{"formula": "HfVS2Se2", "sg": "Cm", "case": "2D slab, 1 layer", "xc": "PBEsol+SOC", "calculated band gap Eg [eV]": 0.0}